Computed values

With CCSD(T)//ωB97X-D3(BJ), we obtain for the gas-phase dissociative ionization e⁻ + ZrMeF2 → ZrF2 + CH3⁺ + 2 e⁻ (remark: not checked against measurements; a ground state's spin is unsure) a reaction threshold energy from thermochemistry at 0 K of 13.03 eV.
Calculations on the gas-phase dissociative electron attachment e⁻ + SeH(tBu) → SeH + tBu⁻ with ωB97M-V//ωB97X-D3(BJ) (remark: not checked against measurements) yield a reaction threshold energy from thermochemistry at 0 K of 2.62 eV.
Calculations on the gas-phase dissociative electron attachment e⁻ + SiCl3(OSiH3) → SiCl2(OSiH3)⁻ + Cl with CCSD(T)//ωB97X-D3(BJ) (remark: not checked against measurements) yield a reaction threshold energy from thermochemistry at 0 K of 2.16 eV.
Calculations on the gas-phase EI fragmentation pathway P(SH)3 + e⁻ → [P(SH)2]⁺ + SH + 2e⁻ with B2GP-PLYP-D3(BJ)//ωB97X-D3(BJ) (remark: not checked against measurements) yield a reaction threshold energy from thermochemistry at 0 K of 9.87 eV.
Calculations on the gas-phase dissociative ionization e⁻ + ZnMe(tBu) → ZnMe + tBu⁺ + 2 e⁻ with PBE0-D3(BJ)//ωB97X-D3(BJ) (remark: not checked against measurements) yield a reaction threshold energy from thermochemistry at 0 K of 9.11 eV.
Calculations on the gas-phase dissociative ionization e⁻ + PtBr(CO) → PtBr⁺ + CO + 2 e⁻ with r2SCAN-D4//ωB97X-D3(BJ) (remark: not checked against measurements) yield a reaction threshold energy from thermochemistry at 0 K of 12.14 eV.
Calculations on the gas-phase dissociative ionization e⁻ + BiMe3 → BiMe2⁺ + CH3 + 2 e⁻ with B2GP-PLYP-D3(BJ)//ωB97X-D3(BJ) (remark: not checked against measurements) yield a reaction threshold energy from thermochemistry at 0 K of 9.25 eV.
With CCSD(T)//ωB97X-D3(BJ), we obtain for Br⁺ fragment ion production via e⁻ + IrOBr4 → IrOBr3 + Br⁺ + 2e⁻ in the gas phase (remark: not checked against measurements; some of this molecule's thresholds have a large triples correction) a reaction threshold energy from thermochemistry at 0 K of 12.49 eV.
With r2SCAN-D4//ωB97X-D3(BJ), we obtain for dissociative electron capture by gaseous SiH3(NiPr2) to give SiH2(NiPr2)⁻ and atomic hydrogen (remark: not checked against measurements) a reaction threshold energy from thermochemistry at 0 K of 2.60 eV.
Calculations on H⁺ fragment ion production via e⁻ + AlH2(OH) → AlH(OH) + H⁺ + 2e⁻ in the gas phase with CCSD(T)//ωB97X-D3(BJ) (remark: not checked against measurements) yield a reaction threshold energy from thermochemistry at 0 K of 17.20 eV.
With r2SCAN-D4//ωB97X-D3(BJ), we obtain for the gas-phase ion-pair formation e⁻ + RuMeCl → RuCl⁺ + CH3⁻ + e⁻ (remark: not checked against measurements; a ground state's spin is unsure) a reaction threshold energy from thermochemistry at 0 K of 10.47 eV.
With PBE0-D3(BJ)//ωB97X-D3(BJ), we obtain for the gas-phase dissociative ionization e⁻ + Ta(NtBu)(OH)2 → Ta(OH)2 + NtBu⁺ (rearranged) + 2 e⁻ (remark: not checked against measurements; a ground state's spin is unsure) a reaction threshold energy from thermochemistry at 0 K of 11.66 eV.
Calculations on the reaction VCl3(SH)(g) + e⁻ → VCl2(SH)⁺(g) + Cl⁻(g) + e⁻ with r2SCAN-D4//ωB97X-D3(BJ) (remark: not checked against measurements; the double hybrid and the other functionals disagree) yield a reaction threshold energy from thermochemistry at 0 K of 8.56 eV.
Calculations on the gas-phase dissociative electron attachment e⁻ + Mn(EtCp)2 → Mn(EtCp) + EtCp⁻ with PBE0-D3(BJ)//ωB97X-D3(BJ) (remark: not checked against measurements; a ground state's spin is unsure) yield a reaction threshold energy from thermochemistry at 0 K of 0.94 eV.
With PBE0-D3(BJ)//ωB97X-D3(BJ), we obtain for ion-pair production in the gas phase (e + W(C6H6)(CO)3 → CO⁺ + W(C6H6)(CO)2⁻ + e) (remark: not checked against measurements) a reaction threshold energy from thermochemistry at 0 K of 15.29 eV.
With B2GP-PLYP-D3(BJ)//ωB97X-D3(BJ), we obtain for the gas-phase dissociative electron attachment e⁻ + SnCl2(PMe3) → SnCl(PMe3) + Cl⁻ (remark: not checked against measurements) a reaction threshold energy from thermochemistry at 0 K of 0.49 eV.
With PBE0-D3(BJ)//ωB97X-D3(BJ), we obtain for Cl⁺ fragment ion production via e⁻ + BCl3(AsH3) → BCl2(AsH3) + Cl⁺ + 2e⁻ in the gas phase (remark: not checked against measurements) a reaction threshold energy from thermochemistry at 0 K of 17.48 eV.
Calculations on the reaction GeH2(OH)2(g) + e⁻ → GeH2(OH)(g) + OH⁻(g) with r2SCAN-D4//ωB97X-D3(BJ) (remark: not checked against measurements) yield a reaction threshold energy from thermochemistry at 0 K of 2.66 eV.
Calculations on the reaction B(SH)2(g) + e⁻ → B(SH)(g) + SH⁻(g) with r2SCAN-D4//ωB97X-D3(BJ) (remark: not checked against measurements) yield a reaction threshold energy from thermochemistry at 0 K of 1.63 eV.
With ωB97M-V//ωB97X-D3(BJ), we obtain for the gas-phase dissociative ionization e⁻ + FeBr2(CO)2 → FeBr2(CO)⁺ + CO + 2 e⁻ (remark: not checked against measurements) a reaction threshold energy from thermochemistry at 0 K of 9.94 eV.
Calculations on the gas-phase dissociative ionization e⁻ + SF3Cl → SF2Cl⁺ + F + 2 e⁻ with CCSD(T)//ωB97X-D3(BJ) (remark: not checked against measurements) yield a reaction threshold energy from thermochemistry at 0 K of 11.82 eV.
With PBE0-D3(BJ)//ωB97X-D3(BJ), we obtain for the gas-phase dissociative ionization e⁻ + Ru(C2H4)(CO)2 → Ru(C2H4)(CO)⁺ + CO + 2 e⁻ (remark: not checked against measurements) a reaction threshold energy from thermochemistry at 0 K of 8.95 eV.
Calculations on the gas-phase dissociative ionization e⁻ + HfCp(NMe2)2 → HfCp(NMe2) + NMe2⁺ + 2 e⁻ with r2SCAN-D4//ωB97X-D3(BJ) (remark: not checked against measurements; a ground state's spin is unsure; the ion is taken intact, though it has a lower isomer) yield a reaction threshold energy from thermochemistry at 0 K of 12.52 eV.
Calculations on the gas-phase dissociative electron attachment e⁻ + Si(OH)(OMe)3 → Si(OMe)3⁻ + OH with PBE0-D3(BJ)//ωB97X-D3(BJ) (remark: not checked against measurements) yield a reaction threshold energy from thermochemistry at 0 K of 4.34 eV.